Simulation summary

compound, system, theory, remark, ionisation energy [eV]
ScInSb2Se6, two-dimensional crystal, MS2, doubtful, 5.33
TiSnS4, "two-dimensional crystal, +3% uniaxial strain along a shortest lattice vector, other dimensions held", PBE, -, 6.52